DFT results

harmonic transition-state theory on r2SCAN+rVV10//rev-vdW-DF2 gives the decomposition of surface-bound SiOH to surface-bound OH and silicon adatom on Mo(111) (remark: the same calculation in rev-vdW-DF2 missed its lab check on barriers) a log10 of the forward rate constant in s⁻¹ (200 °C) of 10.0, a log10 of the forward rate constant in s⁻¹ (300 °C) of 10.6, a log10 of the forward rate constant in s⁻¹ (400 °C) of 10.9 and a log10 of the backward rate constant in s⁻¹ (300 °C, per site at unit coverages) of 5.4.
harmonic transition-state theory on r2SCAN+rVV10//rev-vdW-DF2 predicts that the reaction RuO(EtCp)* → Ru(EtCp)* + O* on Ru(10-11) (remark: the same calculation in rev-vdW-DF2 missed its lab check on barriers) has a log10 of the forward rate constant in s⁻¹ (200 °C) of 10.6, a log10 of the forward rate constant in s⁻¹ (300 °C) of 11.0, a log10 of the forward rate constant in s⁻¹ (400 °C) of 11.3 and a log10 of the backward rate constant in s⁻¹ (300 °C, per site at unit coverages) of 6.1.